Simulation summary

vdW-DF run on h-boron nitride (remark: doubtful) finished: hole mass (harmonic mean over directions) = 1.017 m_e
GGA-PBEsol run on ZrO2 (space group P42/nmc), +2% uniaxial strain along [110] finished: energy relative to the unstrained cell = 5.550 meV/atom, uniaxial stress, positive in tension = 8.299 GPa
TPSS run on orthorhombic silicon carbide (space group Pmm2) finished: density of states within about 0.2 eV of the Fermi level = 0.144 states/eV per atom
GGA-PBE run on tetragonal Ti2CN (space group P4/mmm), biaxial ε∥ = +1%, (001) plane finished: volume = 10.0 Å³/atom
GGA-PBE run on tetragonal MnV4GeSi2 (space group I4/mcm) finished: largest spin moment on one atom = 1.540 μB
vdW-DF-cx run on tetragonal TiMoTe4 (space group P4/mmm), biaxial ε∥ = -1.5%, (001) plane finished: density of states within about 0.2 eV of the Fermi level = 1.190 states/eV per atom, spin polarisation near the Fermi level = -4.85 %, largest spin moment on one atom = 1.063 μB
r²SCAN run on TiSiO4 (space group C2), +3% uniaxial strain along [001] finished: longest distance from Si to its first shell of neighbours = 1.619 Å, mean transverse strain = 1.720 %
GGA-PBEsol run on tetragonal PbCdSe2 (space group P4/mmm), P = 4 GPa finished: density of states within about 0.2 eV of the Fermi level = 0.161 states/eV per atom, mean Fermi velocity = 6.835 10⁵ m/s
MACE-MPA-0 (machine-learned potential) run on Mg4OSe3 (space group R3m) finished: lowest optical phonon at the zone centre (negative if imaginary) = -135.4 cm⁻¹
GGA-PBEsol run on cubic ZnMn (space group Pm-3m) (remark: without LO-TO splitting) finished: top optical phonon = 253 cm-1
GGA-PBEsol run on trigonal Ti2Si3C5 (space group P3m1), uniaxial [1-100] strain of +2.4% (remark: doubtful) finished: hole mass (harmonic mean over directions) = 0.683 m_e
MACE-MPA-0+D3(BJ) (machine-learned potential) run on trigonal ordered InSe0.5S0.5 (space group P-3m1), biaxial ε∥ = +1%, (0001) plane finished: energy relative to the unstrained cell = 1.668 meV/atom, mean in-plane stress, positive in tension = 0.908 GPa
GGA-PBEsol run on Al5P3As2 (space group I-4m2) finished: calculated band gap = 1.34 eV
PW91 run on tetragonal NbRuCa2O6 (space group P4/mmm) finished: density of states within about 0.2 eV of the Fermi level = 0.236 states/eV per atom, spin polarisation near the Fermi level = -51.42 %, largest spin moment on one atom = 0.855 μB
PBE+D3(BJ) run on tetragonal AlTi5I2 (space group I4/mmm) finished: lattice constant a = 3.912 Å, lattice constant c = 22.01 Å, density = 5.127 g/cm³, mean distance to the nearest neighbour = 2.793 Å, shortest distance from I to its first shell of neighbours = 2.872 Å, longest distance from I to its first shell of neighbours = 2.872 Å
GGA-PBEsol run on Ni4In3Si3 (space group Pm) finished: density = 7.400 g/cm³, mean distance to the nearest neighbour = 2.408 Å, lattice constant a = 5.416 Å, lattice constant b = 3.976 Å, lattice constant c = 6.913 Å, β of the conventional cell = 90.19 °
GGA-PBEsol run on tetragonal ordered Sn0.1Si0.4Ge0.5 (space group I-4), uniaxial [001] strain of -1% finished: volume = 22.5 Å³/atom
PET-OMAD-S+D3(BJ) (machine-learned potential) run on In5Al3N4P4 (space group P3m1) finished: lowest optical phonon at the zone centre (negative if imaginary) = 25.83 cm⁻¹
r²SCAN run on monoclinic NiPt2IrSi4 (space group Pm) finished: density of states within about 0.2 eV of the Fermi level = 0.234 states/eV per atom
LDA run on orthorhombic ordered Sb2Se1.5Te1.5 (space group Pmn21), biaxial ε∥ = +1%, (010) plane (remark: doubtful: the gap is so narrow that the bands may be inverted) finished: hole mass (harmonic mean over directions) = 0.620 m_e
rSCAN run on Hf3S4Se2, 2D form finished: calculated smallest direct gap = 1.333 eV
WC run on monoclinic PtZrS4 (space group P2/m), biaxial ε∥ = -3%, (100) plane finished: calculated smallest direct gap = 0.689 eV
PBE+D3(BJ) run on rhombohedral Sn2ZnCdO6 (space group R3) finished: calculated band gap = 1.22 eV
GGA-PBEsol run on rhombohedral ordered Sc0.75Al0.25N (space group R-3m) finished: volume = 10.4 Å³/atom